DFT results

At the r2SCAN+D4 level, an ultrathin sheet of BiSbSe3 (Pmn2_1, orthorhombic) (3-layer) (remark: doubtful) shows an ionization energy of 5.09 eV.

According to DFT (PBEsol), a thin film exposing the (001) face of RuGaO4 (film thickness ca. 8 Å, Miller indices {101} in the underlying tetragonal lattice, Se substitution at the outermost O positions) has an average nearest-neighbor distance ⟨d_NN⟩ of 1.991 Å, a height difference Δz between the highest and lowest atoms of 8.316 Å and a nearest-neighbor distance between a substituted site and the rest of the film of 2.374 Å.

At the DFT (PBEsol) level, VCuAl (P4/nmm, tetragonal) shows an electronic density of states near the Fermi level (within about 0.4 eV) of 0.587 states/eV per atom.

According to DFT-LDA, the La6In2N (111) surface (Fm-3m, cubic) (film 5.8 angstroms in thickness) has an electronic density of states near the Fermi level (within about 0.2 eV) of 1.485 states/eV per atom.

According to M11-L, Ag3LaGa2O6 (C2/m, monoclinic) has an effective mass of electrons of 0.40 m_0.

According to r2SCAN+D3(BJ), a sheet of TaSiTe (P4/nmm) (1 layer) has an energy of cleavage of 0.55 J m⁻².

According to r2SCAN-L, Nb2ReWSe8 (Cm) (remark: doubtful: the average over energy may be far from the value at the Fermi level itself, and can even change the other way) has an electronic density of states near the Fermi level (within about 0.4 eV) of 0.355 states/eV per atom.

At the DFT-LDA level, a lead atom occupying a titanium lattice site in α-Ti2O3 (1/16 substitution) shows an electronic density of states near the Fermi level (within about 0.4 eV) of 0.534 states/eV per atom.

At the r2SCAN meta-GGA level, Li6TaNb4VCo6Al6 (P1) (remark: doubtful: the gap is so narrow that the bands may be inverted) shows an effective mass of electrons of 1.86 m_0.

According to r2SCAN+D3(BJ), Ti3MoS4Se2Te2 (Cm, monoclinic) has a formation energy of -1.04 eV per atom.

According to DFT (PBEsol), a neutral fluorine vacancy defect (next to 1 H and 1 Mn) in K2H2MnOF5 (P2_1/m, monoclinic) (44-atom simulation cell) (remark: not the ground state) has an average outward displacement of the defect's nearest neighbors of 0.167 Å and a largest atomic shift in the host crystal of 0.618 Å.

According to DFT-LDA, As substituting for W in ZnWO4 (P2/c) (1 in 4) (remark: doubtful: it includes the strain energy of another functional's geometry) has an energy of substitution of 5.58 eV.

At the DFT-LDA level, a neutral Al interstitial in In4Al3P7 (R3m) (42-atom cell, from the pure elements) (remark: doubtful: it includes the strain energy of another functional's geometry) shows an E_f of 2.55 eV.

According to r2SCAN meta-GGA, neutral tantalum on the cobalt site (site 3 of 3) in TaMoCo4 (C2/m, monoclinic) (36-atom simulation cell) has an electronic density of states near the Fermi level (within about 0.4 eV) of 1.091 states/eV per atom, an electron spin polarization in an energy window around E_F of -15.60 %, a net spin magnetisation per cell of 39.89 μB and a highest spin magnetic moment among all atomic sites of 1.758 μB.

According to r2SCAN meta-GGA, Zr4Te3Se (Pm) has a mean atomic volume of 23.8 A^3/atom.

According to r2SCAN+rVV10, a bismuth atom occupying a selenium lattice site in Ag3NO3Se (R3c, rhombohedral) (1/4 substitution) has a calculated maximum gap around the Fermi energy of 0.493 eV and a calculated E_LUMO − E_HOMO of 0.000 eV.